Computed values

At the MACE-MPA-0 (machine-learned potential) level, Mg$_4$NiRh (No. 97) shows a Voigt–Reuss–Hill shear modulus of 27.12 GPa, a Young's modulus (Voigt–Reuss–Hill average) of 70.42 GPa, an elastic modulus C$_{11}$ of 82.11 GPa, an elastic modulus C$_{12}$ of 57.26 GPa, an elastic modulus C$_{13}$ of 36.71 GPa and an elastic modulus C$_{33}$ of 98.04 GPa.
According to DFT (LDA), the (010) face of CuScSrTe$_3$ (No. 11) (4.2 Å film) has a conduction band minimum below the vacuum level of 3.7 eV.
At the DFT-r2SCAN level, the (001) face of NbPtSi (No. 62) (11.0 Å film) shows a mean nearest-neighbor separation of 2.494 Å, a film thickness (nucleus to nucleus) of 9.608 Å and a shortest interatomic distance of 2.379 Å.
According to CAM-B3LYP, the Nb$_{Si}$ defect in wadsleyite (magnesium orthosilicate) (1 in 4) has a calculated HOMO-LUMO energy gap ΔE$_{HL}$ of 5.552 eV, a net spin magnetisation per cell of 1 μ_B and a maximum spin magnetic moment on a single atom of 0.732 μ_B.
At the PET-OMat-S (machine-learned potential) level, Cu$_3$MnNi$_3$Sc (No. 146) shows a volume of 13 Å³ per atom.
At the DFT-HSE06 level, the neutral Mg$_{i}$ defect in Mg$_2$SeTe (No. 166) (52-atom cell) (remark: doubtful: the moment doesn't fit the electron count, so bands are partly filled on this k-mesh) shows a calculated maximum bandgap in the neighbourhood of the Fermi energy of 0.991 eV, a calculated HOMO-LUMO energy gap ΔE$_{HL}$ of 0.000 eV, a net spin magnetisation per cell of 1 μ_B and a maximum spin magnetic moment on a single atom of 0.048 μ_B.
At the DFT-HSE06 level, the Sn$_{Sb}$ defect in Pd$_6$Sb$_3$Y$_2$ (No. 157) (1 in 9) (remark: doubtful: it includes the strain energy of another functional's geometry) shows a substitution energy of 0.2 eV.
At the DFT-r2SCAN level, the (110) face of Co$_2$La$_6$N (No. 12) (11.2 Å film) shows a work function φ of 2.5 eV.
According to OFR2, Cu substituting for Zn (site 1 of 2) in MgCd3Zn2O6 (Pm) (1 in 4) has a net spin magnetisation per cell of 1.031 μ_B and a maximum spin magnetic moment on a single atom of 0.589 μ_B.
According to HSE06+D3(BJ), MoO$_6$TeZn (No. 18) has a calculated maximum bandgap in the neighbourhood of the Fermi energy of 4.156 eV and a calculated HOMO-LUMO energy gap ΔE$_{HL}$ of 4.156 eV.
According to DFT-PBEsol, the (100) surface of TiIrZn2 (P21/m) (9.9 Å film) has an average DOS within approximately ±0.2 eV of the Fermi level of 0.625 states/eV per atom.
According to DFT-PBEsol, LaO$_2$Y (No. 166) has a Voigt–Reuss–Hill shear modulus of 43.34 GPa, a Young's modulus (Voigt–Reuss–Hill average) of 113.8 GPa, an elastic modulus C$_{11}$ of 149.6 GPa, an elastic modulus C$_{12}$ of 61.88 GPa, an elastic modulus C$_{13}$ of 72.25 GPa and an elastic modulus C$_{33}$ of 222.4 GPa.
At the BEEF-vdW level, the Ta$_{W}$ defect in monoclinic tungsten diphosphide (1 in 12) shows an average DOS within approximately ±0.4 eV of the Fermi level of 0.348 states/eV per atom.
At the BEEF-vdW level, the neutral O$_{i}$ defect in Ca$_2$Mg$_3$Zn (No. 166) (24-atom cell) shows an average DOS within approximately ±0.4 eV of the Fermi level of 0.593 states/eV per atom.
According to mBEEF, GeNi$_5$Si (No. 123) has an average DOS within approximately ±0.4 eV of the Fermi level of 0.451 states/eV per atom.
At the AM05 level, a neutral Al vacancy (site 1 of 2) in Al2TaNbO8 (C2) (24-atom cell) shows a net spin magnetisation per cell of 2.969 μ_B and a maximum spin magnetic moment on a single atom of 0.643 μ_B.